Simulation summary

WMo2 (Fmmm) by AM05 → calculated VBM–CBM gap 0.00 eV